DFT results

When IrMn2Te6 [P-31m, No. 162] is calculated with r²SCAN+rVV10, the field gradient Vzz (Mn) is 1.02 ×10²¹ V/m², the field gradient's asymmetry (Mn) is 0.00, the quadrupole coupling size (Mn) is 8.11 MHz, the highest NQR line (Mn) is 2.43 MHz, the field gradient Vzz (Te) is -7.75 ×10²¹ V/m² and the field gradient's asymmetry (Te) is 0.77.
When PaNaRbBr6 [P-31c, No. 163] is calculated with r²SCAN+rVV10, the nearest neighbours (Pa–Br) is 2.81 Å, the nearest neighbours (Na–Br) is 2.94 Å and the nearest neighbours (Rb–Br) is 3.36 Å.
When VSbS3 [Pnma] is calculated with r²SCAN+rVV10, the computed band gap is 0.56 eV.
When NpEuO4 [R-3m, No. 166] is calculated with r²SCAN, the sizes of spin moments (with spin-orbit coupling, Eu) is 6.05 μB, the sizes of spin moments (with spin-orbit coupling, Np) is 1.62 μB and the net spin moment (with spin-orbit coupling) is 7.88 μB per formula unit.
When CuYBaSe3 [Cmcm, No. 63] is calculated with r²SCAN+rVV10, the nearest neighbours (Cu–Se) is 2.45 Å, the nearest neighbours (Y–Se) is 2.81 Å and the nearest neighbours (Ba–Se) is 3.23 Å.
When Sn2Cs2O3 [I2_13, No. 199] is calculated with r²SCAN+rVV10, the nearest neighbours (Sn–O) is 2.05 Å and the nearest neighbours (Cs–O) is 3.16 Å.
We ran r²SCAN on BaPd2Sn [Pmmn] and found that its plasma frequency is 4.11 eV, its rms Fermi velocity is 4.87 ×10⁵ m/s, its resistivity times mean free path is 17.9 ×10⁻¹⁶ Ω m², its lowest plasma frequency is 0.83 eV, its highest plasma frequency is 5.35 eV and its resistivity times mean free path along best axis is 10.5 ×10⁻¹⁶ Ω m².
We ran r²SCAN on In2Co3Ta [P4/mmm, No. 123] and found that its largest spin moment within a sphere is 1.18 μB.
When Ni4YbP2 [P4_2/mnm, No. 136] is calculated with r²SCAN, the states at the Fermi level is 0.82 per eV per atom.
When TiLi2Rb2S4 [P4_2/mcm, No. 132] is calculated with r²SCAN+rVV10, the energy above hull is 0.0 meV/atom, the cohesive energy is 4.05 eV/atom and the density is 2.69 g/cm³.
We ran r²SCAN + SOC on ordered Ba0.8Ca0.2F2 [I4/m, No. 87] and found that its valence spin splitting is 0.00 meV, its valence spin splitting coefficient α is 0.00 eV Å, its conduction spin splitting is 0.00 meV and its conduction spin splitting coefficient α is 0.00 eV Å.
We ran r²SCAN on InCu5 [P-62m, No. 189] and found that its resistivity times mean free path along worst axis is 9.25 ×10⁻¹⁶ Ω m².
When SrMo2O12P2 [P2_1/c, No. 14] is calculated with r²SCAN, the electrons per atom (filled shells, Mo 4d) is 3.4, the band centre from the valence band top (filled shells, Mo 4d) is -4.13 eV, the electrons per atom (filled shells, P 3p) is 1.0, the band centre from the valence band top (filled shells, P 3p) is -5.08 eV, the electrons per atom (filled shells, O 2p) is 4.9 and the band centre from the valence band top (filled shells, O 2p) is -2.59 eV.
When ReZnRa2O6 [Fm-3m, No. 225] is calculated with r²SCAN, the interband ε2 (3 eV) is 1.4 and the interband ε2 (5 eV) is 2.0.
We ran r²SCAN on Li6PS5I [Cc] and found that its mean Bader charge (Li) is 0.89 e, its mean Bader charge (P) is 1.60 e, its mean Bader charge (S) is -1.21 e and its mean Bader charge (I) is -0.89 e.
We ran r²SCAN on Pd3Mo [I4/mmm, No. 139] and found that its formation energy is -0.03 eV/atom.
We ran r²SCAN on SnScLa2O [P4/mmm, No. 123] (remark: metallic, and in good metals electrons carry most of the heat) and found that its bulk over shear modulus is 2.08, its longitudinal sound speed is 4.23 km/s, its transverse sound speed is 2.29 km/s, its mean sound speed is 2.56 km/s, its Debye temperature is 265 K and its minimum lattice thermal conductivity is 0.60 W/(m K).
When ErTbRb2Te4 [P2/m, No. 10] is calculated with r²SCAN+rVV10, the mean electron effective mass is 0.50 m_e.
When In5RuSc6 [Cmmm, No. 65] is calculated with r²SCAN, the colour CIELAB (L*) is 77, the colour CIELAB (a*) is 2, the colour CIELAB (b*) is -1 and the colour CIELAB (C*) is 2.
When C12H8O14Sr2 [P-1, No. 2] is calculated with r²SCAN+rVV10, the electrons per atom (filled shells, H 1s) is 0.4, the band centre from the valence band top (filled shells, H 1s) is -6.58 eV, the electrons per atom (filled shells, C 2p) is 2.2, the band centre from the valence band top (filled shells, C 2p) is -5.31 eV, the electrons per atom (filled shells, O 2p) is 4.8 and the band centre from the valence band top (filled shells, O 2p) is -3.37 eV.
We ran r²SCAN on Zn5Pd2Ba [Immm, No. 71] and found that its mean Bader charge (Ba) is 1.24 e, its mean Bader charge (Pd) is -0.88 e and its mean Bader charge (Zn) is 0.11 e.
We ran r²SCAN on SnZn2S4 [P-42m, No. 111] and found that its distance to the next valence band is 0.05 eV.
When FeLi3NaH6 [R-3m, No. 166] is calculated with r²SCAN + SOC, the valence spin splitting is 0.00 meV, the valence spin splitting coefficient α is 0.00 eV Å, the conduction spin splitting is 0.00 meV and the conduction spin splitting coefficient α is 0.00 eV Å.
We ran r²SCAN on Sn2MnHf6 [P-62m, No. 189] and found that its shear modulus is 48.8 GPa, its Young's modulus is 128 GPa, its Poisson ratio is 0.31, its density is 11.9 g/cm³, its hydrostatic bulk modulus is 105 GPa and its universal anisotropy index is 3.4.